First-principles data

We ran r2SCAN+D4 on LiSbS₂ (Pnma, orthorhombic) and found that its density ρ is 3.64 g/cm³ and its ΔE vs. competing phases is -15 meV atom⁻¹.
When diopside (calcium magnesium metasilicate) is calculated with DFT-r2SCAN, the density ρ is 3.27 g/cm³, the ΔE vs. competing phases is -16 meV atom⁻¹ and the crystal binding energy relative to isolated atoms is 6.21 eV atom⁻¹. Experimentally, it has a density of 3.275 g/cm³ (diopside, at STP).